First-principles data

orthorhombic SnS (stannous sulfide) (Pnma), (010) facet, 4.0 Å film | PBE (remark: doubtful: it includes the strain energy of another functional's geometry) | surface energy per unit area: 0.3 J/m^2